Na3Mg2SbS6 (C2/m) (compare: mixture) was studied in BEEF-vdW, where its formation energy in BEEF-vdW equals -1.047 eV per atom, its spread of the formation energy over BEEF-vdW's ensemble equals 0.146 eV per atom, its spread of the energy above the mixture of its competing phases equals 18 meV per atom and its share of the ensemble in which it lies below the mixture of its competing phases equals 66 %.

N5Nb4 (I4/m) (compare: mixture) was studied in BEEF-vdW, where its formation energy in BEEF-vdW equals -0.965 eV per atom, its spread of the formation energy over BEEF-vdW's ensemble equals 0.214 eV per atom, its spread of the energy above the mixture of its competing phases equals 11 meV per atom and its share of the ensemble in which it lies below the mixture of its competing phases equals 1 %.

Within BEEF-vdW, Y2O2(O2) (C2/m) (compare: mixture) is found to have a formation energy in BEEF-vdW of -3.012 eV per atom, a spread of the formation energy over BEEF-vdW's ensemble of 0.313 eV per atom, a spread of the energy above the mixture of its competing phases of 46 meV per atom and a share of the ensemble in which it lies below the mixture of its competing phases of 25 %.